Ge5Si2 (Imma), neutral Si vacancy, 28-atom cell by HSE06 hybrid DFT -> computed E_gap (HOMO-LUMO) 0.000 eV
trigonal CsRbCd2P2 (P-3m1) by r2SCAN meta-GGA -> hole effective mass (harmonic mean over directions) 0.135 m0
orthorhombic K2VCl3F(010) (Immm), 9.8 Å thick film by HSE12s (remark: not the ground state) -> magnetic moment 0.43 μB/atom
Ga4PSb3 (P-43m) by PET-OMat-S (machine-learned potential) -> empirical Vickers hardness estimate 4.652 GPa, polycrystalline P-wave velocity 4.229 km/s, polycrystalline shear wave velocity 2.462 km/s, ΘD (elastic) 269.2 K
Co3Ni (Pm-3m) by DFT (PBEsol) (remark: doubtful) -> average Fermi velocity 2.935 10⁵ m/s
Ga5AlSn (P4/mmm), Cd substituting for Sn, 1 in 4 by r2SCAN meta-GGA -> lattice parameter a 4.052 Å, length of lattice vector c 8.327 Å, doped-site bond distance d_avg, averaged over the 8 nearest neighbours 2.931 Å, relative change in volume per atom -0.627 %
rhombohedral Na5LiO6 (R32) by r2SCAN meta-GGA -> computed bandgap 2.18 eV
Sc4Ge2O (I4/mmm), (100) surface, 10.3 Å film by DFT-LDA (remark: doubtful: it includes the strain energy of another functional's geometry) -> surface formation energy 1.48 J m⁻²
SnZnSSe, Br substituting for Se in a sheet, 25% Br by DFT-LDA (remark: doubtful) -> total spin moment ms of the cell 0.124 Bohr magnetons, max. atomic spin moment ms 0.016 Bohr magnetons
orthorhombic La2Au3Cu (Pmm2), neutral vacancy on the Cu sublattice (VCu), 24 atoms per supercell, pure elements as reference by PET-MAD-S 1.6 (machine-learned potential) -> E_f 0.46 eV
orthorhombic HfCuGaAl (Pmmm) by DFT (PBEsol) -> average DOS within approximately ±0.4 eV of the Fermi level 0.358 states/eV per atom
orthorhombic Sr2CdSb2 (Cmc2_1) by HSE06 hybrid DFT -> volume 34.1 Å^3/atom
tetragonal TiTaGe(001) (I4/mmm), 7.1 Å thick film by PBEsol+DMFT -> computed bandgap 0.00 eV
CuBC4N4 (P-43m), Se substituting for Cu, 1 in 4 by optB88-vdW -> total spin moment ms of the cell 1 Bohr magnetons, max. atomic spin moment ms 0.463 Bohr magnetons
tetragonal Hf5RhSb2(101) (I4/mcm), 9.8 Å thick film by r2SCAN meta-GGA -> average DOS within approximately ±0.2 eV of the Fermi level 0.856 states/eV per atom
β-tellurium trioxide, P replacing O (PO), site fraction 1/24 by DFT (PBEsol) -> total spin moment ms of the cell 0.926 Bohr magnetons, max. atomic spin moment ms 0.078 Bohr magnetons